* a-ZrO₂/a-Al₂O₃ interface with a nearby oxygen vacancy, 3.1 Å into the amorphous Al2O3 from interface 2, at a site bonded to 3 Al: TASK (remark: one site in one model; the defect moves or rebonds away from this site; not converged with the cell's size; a lower structure may be missing; the same calculation in HSE06 missed its lab check) transition level above valence band of amorphous ZrO2 (+2/0) 4.06 eV